DFT results

Crystal & Space group & Case & Method & Remark & Result \\
\hline
BaMgZnGa2 & I-4m2 & Al substituting for Ga, 25% Al & DFT-r2SCAN & - & DOS within ~0.4 eV of E$_F$ 0.462 states/eV per atom \\
Mo$_3$S$_2$Se$_6$Ti & Cm, monoclinic & $\mathrm{As_{S}}$ (next to 3 Mo), sublattice concentration 1/4 & r2SCAN+SOC & - & DOS within ~0.4 eV of E$_F$ 0.409 states/eV per atom \\
Mo$_6$NbTaTi & Fmm2, orthorhombic & $\mathrm{Zr_{Nb}}$, sublattice concentration 1/4 & DFT-r2SCAN & - & DOS within ~0.4 eV of E$_F$ 0.712 states/eV per atom \\
C$_3$Mo$_3$TaW$_2$ & Cm, monoclinic & - & WC & - & DOS within ~0.4 eV of E$_F$ 0.457 states/eV per atom \\
GeNbTi & I4/mmm, tetragonal & $\mathrm{Sn_{Nb}}$, sublattice concentration 1/10 & DFT-PBEsol & - & DOS within ~0.4 eV of E$_F$ 0.584 states/eV per atom \\
GaNiRu$_3$Y$_4$ & Cm, monoclinic & - & DFT-PBEsol & - & DOS within ~0.4 eV of E$_F$ 0.769 states/eV per atom; alloy formation enthalpy from the C2/m parent compounds Y$_4$Ni$_4$Ga and Y$_4$Ru$_4$Ga -18.37 meV atom⁻¹ \\
Ca2MgCu3As4 & P-4m2 & Zn substituting for Cu (4-fold site), 1 in 12 & r2SCAN+rVV10 & - & DOS within ~0.4 eV of E$_F$ 0.119 states/eV per atom \\
C$_4$Hf$_2$NbTa & R$\bar{3}$m, rhombohedral & neutral $\mathrm{V_{Hf}}$, 32-site supercell & DFT-PBEsol & - & DOS within ~0.4 eV of E$_F$ 0.243 states/eV per atom \\
famatinite Cu3SbS4 & I-42m & - & DFT-r2SCAN & - & DOS within ~0.4 eV of E$_F$ 0.234 states/eV per atom \\
NiTa & P4/mmm, tetragonal & neutral $\mathrm{V_{Ni}}$, 32-site supercell & HSEsol & - & DOS within ~0.4 eV of E$_F$ 0.733 states/eV per atom \\
LaMg$_2$Pt$_2$ & P4/mmm, tetragonal & neutral $\mathrm{La_{Mg}}$, 30-site supercell & DFT-r2SCAN & - & DOS within ~0.4 eV of E$_F$ 0.557 states/eV per atom \\
Co6BGe2 & P-62m & Ga substituting for Ge, 1 in 6 & AM05 & - & DOS within ~0.4 eV of E$_F$ 1.260 states/eV per atom; spin polarization near the Fermi level -57.27 %; total magnetic moment per cell 17.49 μB; maximum local spin moment 1.101 μB \\
ordered Sn$_{0.4}$Ge$_{0.3}$Si$_{0.3}$ & Cm, monoclinic & neutral $\mathrm{V_{Sn}}$ (next to 4 Ge), 30-site supercell & DFT-PBEsol & - & DOS within ~0.4 eV of E$_F$ 0.241 states/eV per atom \\
O$_4$TaTi & P2$_1$/c, monoclinic & neutral $\mathrm{Ta_{Ti}}$, 36-site supercell & DFT-HSE06 & doubtful: the run may have ended in a false, metastable or unconverged electronic or spin state & DOS within ~0.4 eV of E$_F$ 0.139 states/eV per atom; spin polarization near the Fermi level 47.70 %; maximum local spin moment 0.772 μB \\
Fe7Co & Fmmm & Au substituting for Co, 1 in 4 & DFT-PBEsol & doubtful & DOS within ~0.4 eV of E$_F$ 1.435 states/eV per atom; spin polarization near the Fermi level 3.81 %; total magnetic moment per cell 15.51 μB; maximum local spin moment 1.618 μB \\
MgIrO4 & P21/c & neutral Mg-on-Ir antisite, 24-atom cell & DFT-PBEsol & - & DOS within ~0.4 eV of E$_F$ 0.639 states/eV per atom \\